First-principles data

crystal & space group & system & theory & remark & result \\
\hline
FeNiSi8 & Cmmm & - & r2SCAN meta-GGA & - & average DOS within approximately ±0.2 eV of the Fermi level 0.200 states/eV per atom; VRH shear modulus G 92.04 GPa; polycrystalline Young's modulus (Hill) 228.2 GPa; Poisson's ratio νH in the Hill approximation 0.240; speed of sound (longitudinal, polycrystalline) 8.213 km s⁻¹; transverse wave speed cT in a polycrystalline solid 4.805 km s⁻¹ \\
InAs & P4/nmm & - & rev-vdW-DF2 & doubtful & average DOS within approximately ±0.2 eV of the Fermi level 0.227 states/eV per atom \\
Al5Ag4Ni & P4/mmm & - & r2SCAN meta-GGA & - & average DOS within approximately ±0.2 eV of the Fermi level 0.297 states/eV per atom \\
AuZn5 & P-62m & -1.5% biaxial strain in the (0001) plane, other dimensions held & BEEF-vdW & - & average DOS within approximately ±0.2 eV of the Fermi level 0.250 states/eV per atom; strain energy Es 4.739 meV/atom; ⟨σ∥⟩ (tension positive) -3.034 GPa \\